Within r²SCAN, a Te substitutional on C in 3C-SiC is found to have a d_min(Te–Si), q = +2 of 2.33 angstrom, a displacement of Te from the lattice site in charge state +2 of 0.00 angstrom, a d_min(Te–Si), q = +1 of 2.35 angstrom and a displacement of Te from the lattice site in charge state +1 of 0.02 angstrom.